Simulation summary

With PET-OMat-S+D3(BJ) (machine-learned potential), we obtain for La2Al2SeS3 (Cm) a VRH shear modulus G of 41.14 GPa, a Young's modulus (Voigt–Reuss–Hill average) of 102.7 GPa, a max. Γ phonon freq. (computed cell) of 381.9 cm^-1, an energy of mixing ΔE_mix (reference states: LaAlSe₂ and LaAlS₂, both in space group Pm) of 24.49 meV atom⁻¹, a Hill-averaged Poisson ratio of 0.248 and a vL (polycrystal) of 5.095 km/s. With HSE06+BSE, we obtain for CaTa₂O₆ (calcium metatantalate) (No. 44) a refractive index at 589 nm including excitonic effects of 2.367. With DFT-PBEsol, we obtain for Si4C3Ge (P-43m) (at 3 GPa) (remark: without LO-TO splitting) a top zone-centre optical mode of 664 cm^-1. With optB86b-vdW, we obtain for MoSi2-type Zr2Pd (I4/mmm) a computed bandgap energy of 0.00 eV. Calculations on As2S2Te (R3m) with optB86b-vdW (remark: doubtful: it includes the strain energy of another functional's geometry) yield an E_form of -0.15 eV atom⁻¹. With DFT-PBEsol, we obtain for CaLa₂Ir (No. 160) an atomic volume of 35.6 Å^3/atom. Calculations on CaBi₂HfO₆ (No. 146) (-2.4% biaxial strain parallel to (0001)) with DFT-HSE06 yield an atomic volume of 14.7 Å^3/atom. In experiments on RhAsS (phase not stated), the band gap is 1.2 eV. Calculations on RhAsS (No. 31) with DFT-r2SCAN yield a computed bandgap energy of 0.29 eV. Calculations on RbVN₂ (No. 227) with DFT-PBEsol (remark: doubtful) yield a reciprocal of the direction-averaged inverse hole effective mass of 0.254 m0. With rVV10, we obtain for Ge₂Sb₂S₂Te₃ (No. 160) an atomic volume of 29.0 Å^3/atom. Calculations on CaCuO₂ (No. 123) with DFT-PBEsol yield an electronic DOS in a window of about ±0.2 eV centered on the Fermi energy of 0.175 states/eV per atom and an avg. Fermi velocity vF of 6.709 10⁵ m/s. With MACE-MPA-0 (machine-learned potential), we obtain for PtCo₂Si₂ (No. 127) an incompressibility of 234 GPa.